Calculated properties

short-circuited metal-insulator-metal stack (metal: Mo(110), insulator: wurtzite Ga0.67Sc0.33N(0001)), 8 cation planes thick, ordered alloy with zigzag chains of the rarer cation, bcc Mo strained to fit the film, single domain, at the interface that the polarization points toward; r2SCAN+rVV10 (remark: not checked against measurements; the electrode is strained by up to 5.2%; an interface reacted; the film reconstructed here); areal density of contacts from the film's Sc to the electrode's Mo: 10.6 per nm²; shortest length of contacts from the film's Sc to the electrode's Mo: 2.83 Å; mean length of contacts from the film's Sc to the electrode's Mo: 3.47 Å